Calculated properties

PBEsol predicts that interstitial O in a stack of monoclinic HfO2(010) between TiN(001) electrodes with 3.7 more O per nm² (2.0 Å from the electrode's outer plane at interface 2, 9.4×10¹³ per cm²) (remark: one site in one model; not checked against measurements) has a defect formation energy for electrons exchanged with the electrode Fermi level, with respect to O$_2$ molecules of -2.12 eV.

optB88-vdW//rev-vdW-DF2 predicts that the elementary step SiOH* + * → OH* + Si* on Ru(10-15) (remark: not checked against measurements) has a surface reaction energy ΔE, each adsorbate in its own cell of -0.01 eV.

RPBE + defect scattering theory predicts that $\mathrm{V_{Ca}}$ in calcium disilicide (space group R-3m) (remark: not checked against measurements) has an orientationally averaged specific residual resistivity (dilute limit) of 34.2 μΩ cm per at.%.

HSE06 predicts that N on O's site in alpha-quartz GeO2 (space group P3121) (charge +1, spin 1, about C1 symmetry, nucleus: Ge with 3 O at 1.71 to 1.72 Å and 1 N at 1.95 Å, 1.95 Å from the atom with the most spin) (remark: a lower, rearranged state exists; the isotropic part lacks core polarization) has a principal HFCC A(⁷³Ge), smallest in magnitude of 7.65 MHz, a principal HFCC A(⁷³Ge), intermediate in magnitude of 7.73 MHz and a principal component of A(⁷³Ge) with the largest absolute value of 8.39 MHz.